We ran DFT-r2SCAN on Co4Ga3Ge in R-3m (on the lattice of Co4Ga3Sn) and found that its bulk modulus K is 126 GPa.
We ran PET-MAD-S 1.6 (machine-learned potential) on Sc3GaAl3P7 (scandium gallium aluminum phosphide) in R3m, no. 160 and found that its bulk modulus K is 73 GPa.
When BaFe2Si (barium iron silicide) in P63/mmc, no. 194 is calculated with DFT-PBEsol, the bulk modulus K is 89 GPa.
We ran SevenNet-0 (machine-learned potential) on intermetallic Hf6RhGa2 in P-62m, no. 189 and found that its bulk modulus K is 112 GPa.
We ran DFT-PBEsol on intermetallic ZrMnNi6 in P4/mmm, no. 123 and found that its bulk modulus K is 197 GPa.
We ran DFT-r2SCAN on GeSiO4 in Cmmm (on the lattice of SnSiO4) and found that its bulk modulus K is 122 GPa.
When intermetallic FeCo2Al3 in I4/mmm, no. 139 (I4/mmm order with 67% unlike pairs) is calculated with EAM (force field), the bulk modulus K is 129 GPa.
When ZrTiSi (zirconium titanium silicide) in I4/mmm, no. 139 is calculated with PET-OMat-S (machine-learned potential), the bulk modulus K is 125 GPa.
When Cd3Hg4Se2Te5 in R3m, no. 160 is calculated with SevenNet-0 (machine-learned potential), the bulk modulus K is 35 GPa.
When SrMnHgGa2 in P4/mmm is calculated with SevenNet-0 (machine-learned potential), the bulk modulus K is 45 GPa.
We ran PET-OMat-S (machine-learned potential) on intermetallic Ta7Cu6 in R-3m, no. 166 and found that its bulk modulus K is 181 GPa.
We ran DFT-PBEsol on MgLuCu2 in P4/mmm and found that its bulk modulus K is 76 GPa.
We ran BEEF-vdW on intermetallic NbIrCo in P63/mmc, no. 194 and found that its bulk modulus K is 254 GPa.
We ran MACE-MPA-0 (machine-learned potential) on K5AuO2Se in P4/mmm, no. 123 and found that its bulk modulus K is 23 GPa.
When ordered Sn0.1Ge0.9 in I-4m2, no. 119 is calculated with MACE-MPA-0 (machine-learned potential), the bulk modulus K is 67 GPa.
We ran DFT-PBEsol on MoPt in Pmma and found that its bulk modulus K is 307 GPa.
When intermetallic FePtPdNi in Pmm2, no. 25 is calculated with EAM (force field), the bulk modulus K is 198 GPa.
We ran PET-OMat-S (machine-learned potential) on ordered ScP0.5Sb0.5 in P63/mmc, no. 194 and found that its bulk modulus K is 78 GPa.
We ran DFT-PBEsol on Pb3Te2Br2 in C2/m, no. 12 and found that its bulk modulus K is 14 GPa.
When FeRh2Ga in P4/mmm is calculated with DFT-PBEsol, the bulk modulus K is 219 GPa.
We ran SevenNet-0 (machine-learned potential) on CoNi8 in I4/mmm and found that its bulk modulus K is 223 GPa.
We ran SevenNet-l3i5 (machine-learned potential) on HgZrF6 (mercury zirconium fluoride) in P-31c, no. 163 and found that its bulk modulus K is 10 GPa.
We ran WC on Cs3H2F in Cmmm, no. 65 and found that its bulk modulus K is 16 GPa.
When SrMnTeO6 in P312, no. 149 is calculated with DFT-PBEsol, the bulk modulus K is 106 GPa.